Compound	Case	Theory	Remark	Activation energy from the adsorbed state [eV]	ΔE_TS (relative to the separated reactants) [eV]	Highest overall barrier between any state and a later state, with the desorption step counted [eV]
α-cristobalite SiO2(101) with a single-silanol density of 4.9 × 10^14 cm⁻²	etch step (*NH)2(*O)SiF + HF(g) + NH3(g) → (*NH)(*O)SiF2···*NH2 + NH3(g) (HF adding across the Si-N back bond, with NH3 as the proton's relay; NH in place of two of the site's O neighbours), 1.63 nm² supercell	rev-vdW-DF2//r2SCAN+rVV10	r2SCAN+rVV10 missed its lab check on barriers; a higher saddle may lie on the way; the saddle covers only a later part of the step	0.65	-0.81	1.05